First-principles data

gas-phase dissociative electron attachment e⁻ + HfCl2(OMe) → HfCl(OMe) + Cl⁻
functional: ωB97M-V//ωB97X-D3(BJ)
remark: not checked against measurements; the spin-orbit correction may lower a closed shell slightly too much
thermochemical threshold energy at 0 K: 1.44 eV

fluorinated β-Ga2O3(010), with 11.6 F per nm², reaction Ga(OCH3)* + F* + CH3OH(g) → Ga(OCH3)2* + HF(g) at a top Ga atom (originally bonded to 3 F and 2 O), 1.37 nm² cell
functional: RPBE//r2SCAN+rVV10
remark: not checked against measurements; the surface is metastable, as it has a lower form
reaction energy of the ligand's uptake: 0.25 eV

gaseous IrO2F2, name: difluorodioxoiridium
functional: r2SCAN-D4//ωB97X-D3(BJ)
remark: not checked against measurements
vertical ionization energy: 10.68 eV
adiabatic ionization energy: 10.56 eV
vertical electron affinity: 2.43 eV
adiabatic electron affinity: 4.07 eV

H/Ir(111) (single adatom)
functional: DFT-PBEsol
remark: the same calculation in r2SCAN+rVV10 missed its lab check on barriers
hopping diffusion barrier in the easiest direction: 0.069 eV

clean Ge(001)-(2×1) surface, εxx = εyy = −3.0%, neutral P atom on Ge's site, A = 1.20 nm² per surface cell
functional: RPBE//r2SCAN+rVV10
remark: r2SCAN+rVV10 missed its lab check
segregation energy from the ninth atomic layer to the sixth atomic layer (negative if favourable): -0.13 eV

bare Cu2O(111), ordered monolayer of the phosphonic acid C4H11O3P (R-PO(OH)2 → RPO3H* + H*, R = butyl, H* on a surface anion)
functional: r2SCAN+rVV10 on rev-vdW-DF2 geometries
remark: not checked against measurements; a non-stoichiometric surface may be more stable; a small difference, which magnifies errors; at one density or more, not every molecule is bonded to the surface; at one density or more, protons moved, so the layer isn't quite the equation's product; at one density or more, includes a rearrangement of the surface
reaction energy per added molecule (on going from 3.23 to 4.84 per nm², negative if favourable): -1.9 eV

amorphous In-Ga-Zn oxide (In:Ga:Zn = 2:1:1), O atom (bonded to 1 In and 2 Ga; 2.59 Å from the defect) at interstitial H (charge -1; as H on metal; nearest metals Ga at 1.6 Å, In at 2.1 Å, Ga at 2.9 Å, Ga at 3.3 Å and Ga at 3.7 Å)
functional: DFT (r2SCAN)
remark: not checked against measurements; a learned potential made the glass; usually not the lowest form at this charge; includes a lasting rearrangement of the glass; without the cell's charged background, about 0.2 eV higher per unit of positive charge; with the core hole its sign may differ
initial-state O 1s binding-energy shift (relative to its element's mean in the defect-free film): -0.16 eV
initial-state O 1s binding-energy shift (relative to the same atom without the defect): -0.06 eV

isolated system of one neutral sodium atom and one neutral sulfur atom, lowest electronic state obtained, classical binary collision, repulsive part of the potential only, sodium on sulfur at rest, incident energy in the lab frame
functional: scalar-relativistic r2SCAN
remark: not checked against measurements
nuclear stopping cross section (at 172 eV): 205 eV Å²
nuclear stopping cross section (at 515 eV): 340 eV Å²
nuclear stopping cross section (at 1717 eV): 519 eV Å²
nuclear stopping cross section (at 5151 eV): 615 eV Å²

the reaction Ta(HN(CH3)2)(N(CH3)2)(NH)* → Ta(N(CH3)2)(NH)* + HN(CH3)2* on N-terminated ε-TaN(10-11)
functional: harmonic transition-state theory on rev-vdW-DF2
remark: this method missed its lab check on barriers
log10 of the forward rate constant in s⁻¹ (200 °C): 1.9
log10 of the forward rate constant in s⁻¹ (300 °C): 4.2
log10 of the forward rate constant in s⁻¹ (400 °C): 5.9
log10 of the backward rate constant in s⁻¹ (300 °C, per site at unit coverages): 1.6

amorphous oxide with a metal composition of In:Ga:Zn = 3:1:1, O atom (neighbours Zn at 1.98 Å (which has 5 O), Zn at 2.05 Å (5 O), In at 2.08 Å (5 O), In at 2.46 Å (6 O)), defect-free, melt-quenched sample 1
functional: LAK ΔSCF on r2SCAN geometries
remark: not checked against measurements; a learned potential made the glass
core-level O 1s binding-energy shift (relative to its element's mean in the defect-free film): -0.33 eV

amorphous InGaZnO4 (cooled at 3 K/ps), In atom (bonded to 5 O at 2.06 to 2.26 Å), defect-free, quenched sample 2
functional: r2SCAN with semicore states
remark: such values missed their lab check, which had only other elements; a learned potential made the glass
quadrupole coupling C_Q of ¹¹⁵In: -239 MHz

reaction Ru(CH3C(CH2)CC(CH2)CH3)(EtCp)* → Ru(EtCp)* + CH3C(CH2)CC(CH2)CH3* on Ru(10-11)
functional: RPBE//rev-vdW-DF2
remark: this method puts whole depositions too far uphill
reaction energy (each species adsorbed separately): -1.15 eV

aqueous cleavage of the Ge-O bond of Ge(GeH3)3-OH (a cluster model of germanium) by HF with H3O⁺, associative mechanism, 3 additional explicit waters, preformed etchant complex at 1 mol/L
functional: ωB97M-V/SMD//B3LYP-D4
remark: this method missed its lab check
Gibbs energy of the reactant complex relative to the separated reactants (25 °C): 2.2 kJ/mol
Gibbs energy of the first transition state relative to the separated reactants (Ge-F forms and H transfer, 25 °C): 10.1 kJ/mol
Gibbs energy of the intermediate relative to the separated reactants (adduct, 25 °C): 3.9 kJ/mol
Gibbs energy of the second transition state relative to the separated reactants (Ge-O breaks and H transfer, 25 °C): 4.3 kJ/mol
Gibbs energy of the product complex relative to the separated reactants (25 °C): -8.9 kJ/mol

isolated system of one neutral magnesium atom and one neutral technetium atom, lowest electronic state obtained, classical binary collision, repulsive part of the potential only, technetium on magnesium at rest, incident energy in the lab frame
functional: scalar-relativistic r2SCAN
remark: not checked against measurements
nuclear stopping cross section (at 503 eV): 578 eV Å²
nuclear stopping cross section (at 1508 eV): 1000 eV Å²
nuclear stopping cross section (at 5028 eV): 1620 eV Å²
nuclear stopping cross section (at 15085 eV): 2310 eV Å²

fully CH3-capped Si(111) (1:1 ratio of CH3 to top-layer Si), etch step (*Si)3Si(CH3) + H2O(g) → (*Si)2Si(CH3)(OH) + *SiH (H2O breaking the Si-Si back bond), simulation cell of 1.15 nm²
functional: transition-state theory on HSE06-D3(BJ)//r2SCAN+rVV10 with a CCSD(T) cluster correction
remark: r2SCAN+rVV10 missed its lab check on barriers
log10 of the rate of crossing the barrier in s⁻¹ (from the gas at 1 Torr, per free site, 25 °C): -46.6
log10 of the rate of crossing the barrier in s⁻¹ (from the gas at 1 Torr, per free site, 250 °C): -25.8
log10 of the rate of crossing the barrier in s⁻¹ (from the gas at 1 Torr, per free site, 600 °C): -14.6

a-HfO2 slab with 6.7 surface OH per nm², dimethylbis(methylcyclopentadienyl)hafnium adsorbed on a full inhibitor layer of aniline (bound by aniline + OH* → C6H6N* + H2O; 4.2 per nm²), A = 1.19 nm² per cell
functional: transition-state theory on r2SCAN+rVV10
remark: not checked against measurements; crowded by its periodic images; one patch of a glass that a learned potential made; with estimated vibrations
Arrhenius activation energy of molecular desorption (250 °C): 0.60 eV
log10 of the prefactor of molecular desorption in s⁻¹ (250 °C): 18.4
log10 of the rate constant of molecular desorption in s⁻¹ (150 °C): 11.2
log10 of the rate constant of molecular desorption in s⁻¹ (250 °C): 12.6

Ruddlesden–Popper (RP) compound Ca2HfO4, +2% biaxially strained (001) film, orthorhombic Pbca
functional: r2SCAN+rVV10
remark: not checked against measurements
mean bond length of Ca: 2.370 Å
shortest bond of Ca: 2.234 Å
effective coordination number of Ca: 5.2
largest displacement of Ca from its ideal site: 0.34 Å
mean bond length of Hf: 2.100 Å
shortest bond of Hf: 2.061 Å

peroxide defect formed by hole self-trapping (charge state +2) in amorphous In-Ga-Zn-O (In:Ga:Zn = 3:2:1), charge +2, as a peroxide ion, with O bonded to In at 2.24 Å, In at 2.29 Å, In at 2.45 Å, and O bonded to Ga at 2.00 Å, Zn at 2.02 Å
functional: DFT (r2SCAN)
remark: a learned potential made the glass; the holes would rather be in the valence band
O-O bond length: 1.494 Å
highest harmonic wavenumber of the defect's atoms, with the host held: 828 cm-1
mean Bader charge of that O: -0.71 e

bare RuAl (110) substrate, C atom (bonded to H and 2 C, and to Ru of the surface) of intact adsorbed hexafluoroacetylacetone (enol), adsorption density 1.00 nm⁻²
functional: r2SCAN on r2SCAN+rVV10 geometries
Bader charge of C (ground state): -0.13 e
Bader charge of C (with the core hole, counting its charge): -1.15 e
adsorbate's gain of Bader electrons with the core hole (which overstates the charge transfer): 0.82

polar orthorhombic (Pca21) Hf0.5Zr0.5O2 with Ga on 12.5% of the cation sites and compensating vacancies on 3.12% of the O sites, (111) film at 0% biaxial strain, one quasi-random Hf14Zr14Ga4O62 cell, single domain, axis 1 the long one and 3 along the polarization as counted from fluorite
functional: DFT (LDA)
remark: not checked against measurements
elastic constant C11: 340 GPa
elastic constant C22: 364 GPa
elastic constant C33: 373 GPa
elastic constant C23: 129 GPa
elastic constant C13: 107 GPa
elastic constant C12: 139 GPa

clean Si(001)-(2×1), reaction SiH2Cl2(g) → SiHCl2* + H* (dissociative adsorption; SiHCl2 goes to the Si atom and H to the Ga atom) at the two atoms of one dimer (bare Si and bare Ga), A = 2.36 nm² per surface cell
functional: r2SCAN+rVV10
remark: not checked against measurements
adsorption energy before reaction (negative if bound): -0.52 eV
reaction energy (from the separated reactants to the product): -1.49 eV

alpha-quartz silica (space group P3221, #154), fluorine atom occupying an oxygen lattice site adjacent to a carbon atom occupying a silicon lattice site, charge -1, C1 symmetry, local vibrational mode: the 2nd highest of 3, in a phonon gap
functional: PBEsol at r2SCAN's lattice
remark: its lab check passed, but had no case like this
harmonic wavenumber: 905 cm-1

gas-phase reaction Ta(NtBu)(NEt2)3 + H2O → Ta(NtBu)(NEt2)2(OH) + HNEt2
functional: ωB97M-V//PBE0-D3(BJ)
remark: not checked against measurements; the reactants first form a complex; the barrier from the reactants' complex may be much higher
activation enthalpy at 298 K (one step, from separated reactants): -7.6 kJ/mol
Gibbs energy of activation at 298 K and 1 bar (one step, from separated reactants): 44 kJ/mol
Gibbs energy of activation at 500 K and 1 bar (one step, from separated reactants): 79 kJ/mol
Gibbs energy of activation at 700 K and 1 bar (one step, from separated reactants): 112 kJ/mol

clean (111) surface of copper, reaction SiH3(NSi2H6) → SiH3* + NSi2H6*, A = 0.88 nm² per cell
functional: optB88-vdW//r2SCAN+rVV10
remark: r2SCAN+rVV10 missed its lab check on barriers
activation barrier (from the adsorbed state): 0.87 eV
transition-state energy (relative to the separated reactants): 0.57 eV